Computed values

crystal	symmetry	system	functional	remark	lanthanum-139 principal hyperfine constant closest to zero [MHz]	¹³⁹La A-tensor principal component (intermediate in magnitude) [MHz]	largest-magnitude principal value of the ¹³⁹La hyperfine tensor [MHz]
hexagonal lanthanum oxide	#164	Ge replacing La (Ge_La), charge 0, spin 1/2, about C3v symmetry, nucleus: La with 7 O at 2.34 to 2.78 Å, 6.65 Å from the atom with the most spin	HSE	this charge is never the stable one; the isotropic part lacks core polarization	5.52	5.52	5.90